Simulation summary

Y4IrAg3 intermetallic (space group P4/mmm, no. 123), (110) facet, 7.4 Å film / DFT-r2SCAN / nearest-neighbor distance averaged over all atoms 2.968 Å / z_max − z_min of the slab's atomic positions 5.141 Å / shortest interatomic distance 2.762 Å
Ti4Nb4Zn (space group I4/mmm), neutral Zn-on-Nb antisite, 27-atom cell, from the pure elements / DFT-PBEsol / formation enthalpy 0.02 eV
Hf2NbS3Te3 (space group P3m1), Bi substituting for Nb, 1 in 4 / r2SCAN+SOC / DOS near E_F (about ±0.4 eV) 0.328 states/eV per atom
potassium nickel rhodium chloride (KNiRhCl6) (space group P312, no. 149) / DFT-HSE06 / computed largest energy gap near the Fermi level 3.555 eV / computed E_LUMO − E_HOMO 3.555 eV / largest local spin magnetic moment μ_spin 1.662 Bohr magnetons
monazite-type CaSeO4 (space group P2_1/c, no. 14), N incorporated on the O sublattice (N_{O}) (site 4 of 4), 1 in 16 / DFT-PBEsol / total magnetization of the cell 1 Bohr magnetons / largest local spin magnetic moment μ_spin 0.571 Bohr magnetons
titanium vanadium oxide (Ti2VO6) (space group P4_2/mnm, no. 136), neutral missing O atom (Va_{O}) (site 1 of 2), 36-atom cell, from the pure elements / OFR2 (remark: doubtful: it includes the strain energy of another functional's geometry) / formation enthalpy 3.59 eV
YCu2BiO2Se2 (space group P4mm, no. 99), Br incorporated on the Se sublattice (Br_{Se}) (site 1 of 2), 1 in 8 / DFT-r2SCAN (remark: doubtful: the cell, or its vacuum, may be too small for this result) / average distance from the dopant site to its 4 nearest neighbors 3.293 Å / atomic volume change ΔΩ/Ω_0 3.654 %
Cd7Se6Te (space group R3m), Bi substituting for Cd (site 5 of 7), 1 in 21 / r2SCAN+D3(BJ)-ATM (remark: doubtful: it includes the strain energy of another functional's geometry) / substitutional energy 2.24 eV
ordered Sn0.4Si0.1Ge0.5 (space group Cm, no. 8), Sb incorporated on the Sn sublattice (Sb_{Sn}) (site 2 of 4), 1 in 12 / DFT-PBEsol / substitutional energy 0.55 eV
V4Mo5 intermetallic (space group C2/m, no. 12) / DFT-r2SCAN / shortest interatomic distance 2.628 Å
tin platinum sulfide (Sn2PtS6) (space group R-3, no. 148), freestanding sheet, 2 layers / DFT (LDA) / E_vac − E_VBM 6.74 eV
B6N3P2As (space group P3m1, no. 156) / DFT (LDA) / DOS near E_F (about ±0.4 eV) 0.040 states/eV per atom